First-principles data

## NbTa₂Zr₆C₂N₇ in R3m, No. 160
r2SCAN meta-GGA results
density: 8.89 g/cm³
energy above competing phases: 41 meV/atom
cohesive energy: 7.41 eV/atom
states at Fermi level: 0.27 per eV per atom

## TlFeTe2 in P21/c
r2SCAN+rVV10 results
density: 6.79 g/cm³
energy above competing phases: 22 meV/atom
cohesive energy: 3.25 eV/atom

## Mo₂ZrN₄ in C2/c, No. 15
r2SCAN meta-GGA results
density: 6.92 g/cm³
energy above competing phases: 71 meV/atom
cohesive energy: 6.06 eV/atom
states at Fermi level: 0.36 per eV per atom

## TaTiO₄ in P-1, No. 2
r2SCAN+U results
density: 6.16 g/cm³
energy above competing phases: 28 meV/atom

## AlBe₈Mn₁₆Si₂₃ in P4mm, No. 99
r2SCAN meta-GGA results
density: 5.32 g/cm³
energy above competing phases: 20 meV/atom
cohesive energy: 4.28 eV/atom
states at Fermi level: 0.20 per eV per atom

## Sc3InN4 in Amm2
r2SCAN meta-GGA results
density: 5.03 g/cm³
energy above competing phases: 172 meV/atom
cohesive energy: 5.69 eV/atom
states at Fermi level: 0.11 per eV per atom

## ordered Hf₀.₅Zr₀.₅SeS in P2/m, No. 10
r2SCAN+rVV10 results
density: 5.66 g/cm³
energy above competing phases: 12 meV/atom
cohesive energy: 5.71 eV/atom

## NbSc₃C₂O₂ in P4/mmm, No. 123
r2SCAN meta-GGA results
density: 5.15 g/cm³
energy above competing phases: 109 meV/atom
cohesive energy: 6.92 eV/atom
states at Fermi level: 0.33 per eV per atom

## MoFeF₆ in Imma, No. 74
r2SCAN+U results
density: 2.89 g/cm³

## Sb₂Si₃S₆ in P-1, No. 2
r2SCAN+rVV10 results
density: 3.09 g/cm³
energy above competing phases: 22 meV/atom
cohesive energy: 4.09 eV/atom

## ThO₂ (thorium dioxide) in Fm-3m, No. 225
r2SCAN meta-GGA results
density: 9.98 g/cm³
cohesive energy: 8.07 eV/atom
experiment: density 9.8 g/cm³, cohesive energy 8.022 eV per atom (heats of formation)

## SiAs₂Se₇ in P2/c, No. 13
r2SCAN+rVV10 results
density: 3.79 g/cm³
energy above competing phases: 88 meV/atom
cohesive energy: 3.12 eV/atom